{"compound": "SnSrLi2", "space_group": "Fm-3m, cubic", "method": "HSE06", "calculated E_gap [eV]": 0.00}
{"compound": "SrTaO2N", "space_group": "Cc", "method": "HSE06", "calculated E_gap [eV]": 2.43, "experiment": "SrTaO2N (I4/mcm): band gap = 2.1 eV"}
{"compound": "InTl3Cl6", "space_group": "P-1, triclinic", "method": "HSEsol", "calculated E_gap [eV]": 3.99}
{"compound": "As4Se2S2", "space_group": "C2/c, monoclinic", "method": "r2SCAN+rVV10", "calculated E_gap [eV]": 1.58}
{"compound": "AuAgP3", "space_group": "C2/m, monoclinic", "method": "r2SCAN+rVV10", "calculated E_gap [eV]": 0.12}
{"compound": "SnBa2", "space_group": "Pnma, orthorhombic", "method": "HSE06", "calculated E_gap [eV]": 0.37}
{"compound": "Na3VCl6", "space_group": "P21/c", "method": "r2SCAN+rVV10", "calculated E_gap [eV]": 0.92}
{"compound": "lithium bismuthide (Li3Bi)", "space_group": "P6/mmm, hexagonal", "method": "HSE06", "calculated E_gap [eV]": 1.04, "experiment": "Li3Bi (Fm-3m): band gap = 0.7 eV (thermal gap)"}
{"compound": "CsTlCa2Br6", "space_group": "Fm-3m", "method": "HSEsol", "calculated E_gap [eV]": 4.52}
{"compound": "BeMgSi2N4", "space_group": "Pc, monoclinic", "method": "HSE06", "calculated E_gap [eV]": 6.31}
{"compound": "TiCoF6", "space_group": "R-3, rhombohedral", "method": "r2SCAN+U", "calculated E_gap [eV]": 3.04}
{"compound": "Sc4Ba3O9", "space_group": "R-3m, rhombohedral", "system": "start: r²SCAN", "method": "GW (G0W0 from r2SCAN)", "calculated E_gap [eV]": 5.35}
{"compound": "zirconium triselenide (ZrSe3)", "space_group": "P2_1/m, monoclinic", "method": "r2SCAN+D3", "calculated E_gap [eV]": 0.62, "experiment": "optical gap = 1.25 eV (ZrSe3 type)"}
{"compound": "W3CuTe2I3", "space_group": "P-1, triclinic", "method": "HSE06", "calculated E_gap [eV]": 1.27}
{"compound": "LiAlC", "space_group": "F-43m", "method": "r2SCAN+rVV10", "calculated E_gap [eV]": 1.15}
{"compound": "Co3La2O2Se4", "space_group": "P-4m2, tetragonal", "method": "r²SCAN", "calculated E_gap [eV]": 0.99}
{"compound": "ZrVF6", "space_group": "P63/mmc", "method": "r2SCAN+U", "calculated E_gap [eV]": 2.11}
{"compound": "Ni6TaTi", "space_group": "Pmm2, orthorhombic", "method": "r²SCAN", "calculated E_gap [eV]": 0.00}
{"compound": "PtBrCl", "space_group": "P-1", "method": "HSE06", "calculated E_gap [eV]": 1.99}
{"compound": "BiInCsSb", "space_group": "C2/m, monoclinic", "method": "HSE06", "calculated E_gap [eV]": 0.85}
{"compound": "Mn3CrBaAs3", "space_group": "Cmme, orthorhombic", "method": "r²SCAN", "calculated E_gap [eV]": 0.30}
{"compound": "LiMnVO4", "space_group": "Pc", "method": "r2SCAN+U", "calculated E_gap [eV]": 2.95}
{"compound": "TcVCa2O6", "space_group": "P2_1/c, monoclinic", "method": "r2SCAN+U", "calculated E_gap [eV]": 0.93}
{"compound": "Co2BaN2", "space_group": "I4/mcm, tetragonal", "method": "PBE", "calculated E_gap [eV]": 0.00}